First-principles data

formula & symmetry & theory & 4d orbital population per Y atom (occupied states) & occupied Y 4d band center relative to the Fermi level [eV] & 4s orbital population per Ga atom (occupied states) & occupied Ga 4s band center relative to the Fermi level [eV] & 4p orbital population per Ga atom (occupied states) & occupied Ga 4p band center relative to the Fermi level [eV] \\
\hline
orthorhombic Y$_6$Ga$_2$Al & Immm, no. 71 & r2SCAN & 1.9 & -1.29 & 1.1 & -6.27 & 2.6 & -1.66 \\